Calculated properties

With r²SCAN, we obtain for sigma-5 (310)[001] symmetric tilt grain boundary in fcc Cu with V impurity (solute concentration at the boundary of 1 atom/0.81 nm²) (remark: not checked against measurements) a surface binding energy of the solute relative to a substitutional site in bulk Cu, negative for binding, at the most stable site on either fracture surface of -0.14 eV.